Computed values

| compound | case | theory | remark | Zn 1s binding energy shift in the initial-state approximation, relative to the Zn mean in the pristine film [eV] | defect-induced initial-state shift in the Zn 1s binding energy of the same atom [eV] |
|---|---|---|---|---|---|
| low-density amorphous InGaZnO4 (5.24 g/cm³) | Zn atom (bonded to 4 O; 2.54 Å from the defect) at interstitial H (charge -1; as a hydroxyl; nearest metals Zn at 2.4 Å, Zn at 2.5 Å, Zn at 2.6 Å, In at 3.1 Å and Ga at 3.3 Å) | r2SCAN | not checked against measurements; a learned potential made the glass; metals trap two of the electrons, and in HSE06 such forms are almost never as stable as charge +1; includes a lasting rearrangement of the glass; without the cell's charged background, about 0.2 eV higher per unit of positive charge; with the core hole its sign may differ | -0.53 | -0.03 |